First-principles data

monoclinic HfO2, Sc_Hf-N_O associate, charge -1, spin 1/2, on the O site with 4 Hf at a mean 2.20 Å, about C1 symmetry, nucleus: Hf with 6 O at 2.08 to 2.24 Å and 1 N at 2.19 Å, 2.19 Å from the atom with the most spin; PBEsol on HSE06 geometries (remark: this charge is never the stable one; the isotropic part lacks core polarization); isotropic hyperfine coupling constant of ¹⁷⁷Hf -16.2 MHz; ¹⁷⁷Hf anisotropic hyperfine parameter b (A∥ = a + 2b) -0.64 MHz